DFT results

amorphous SiO2 with 4.1 OH per nm², reaction O-H* + Hf(NMe2)4 → O-Hf(NMe2)3* + HNMe2 (Hf(NMe2)4 = tetrakis(dimethylamido)hafnium) at a full inhibitor layer of benzotriazole (bound by benzotriazole + OH* → C6H4N3* + H2O; 2.1 per nm²), less one molecule per cell,, 1.45 nm² cell, gas at 10 Pa by transition-state theory on ωB97M-V//r2SCAN+rVV10 (remark: not checked against measurements; one patch of a glass that a learned potential made; the reference layer relaxed to a lower form; the slab has a lower form; with estimated vibrations) => log10 of the net rate per site in s⁻¹, ignoring competing reactions (150 °C) 3.7, log10 of the net rate per site in s⁻¹, ignoring competing reactions (250 °C) 2.5, log10 of the net rate per site in s⁻¹, ignoring competing reactions (350 °C) 1.5
amorphous oxide with a metal composition of In:Ga:Zn = 4:2:3, In atom (bonded to 5 O; 3.90 Å from the defect) at an O vacancy holding one H (charge +1; as H on metal; the missing O was bonded to 1 In, 1 Ga and 2 Zn; nearest metals Ga at 1.7 Å, Zn at 2.1 Å, In at 2.5 Å, Zn at 2.8 Å and Zn at 3.5 Å) by r²SCAN (remark: such values missed their lab check, which had only other elements; a learned potential made the glass) => quadrupole coupling C_Q of ¹¹⁵In 233 MHz, field-gradient asymmetry η 0.83